Calculated properties

crystal & case & method & remark & result \\
\hline
InP(110) (clean surface) & Si atom (bonded to N and 3 C) of intact adsorbed SiMe3(NMe2), coverage = 0.68/nm2 & r2SCAN ΔSCF on r2SCAN+rVV10 geometries & its lab check passed, but had no case like this & Si 2p3/2 binding energy (referenced to the vacuum level of the adsorbate-free surface, calibrated to one measured line) 106.08 eV \\
amorphous SiO2 after drying, with 1.4 free OH/nm² and exposed, strained Si centers & surface Si atom (bonded to 4 O, and to O of the adsorbate; 1.5 Å below the adsorbate-free surface's top heavy atom) beside intact adsorbed O3, coverage = 0.69/nm2 & r2SCAN ΔSCF on r2SCAN+rVV10 geometries & its lab check passed, but had no case like this; one small patch, and a learned potential made the glass; the surface is metastable, as it has a lower form; less sure, as electrons probably drifted into a level that the hole pulls down & Si 2p3/2 binding energy (referenced to the vacuum level of the adsorbate-free surface, calibrated to one measured line) 109.53 eV; silicon 2p3/2 core-electron binding energy shift (ΔCEBE) from the same level in the substrate 0.72 eV; final-state contribution to the Si 2p3/2 core-level shift relative to the substrate peak -0.19 eV \\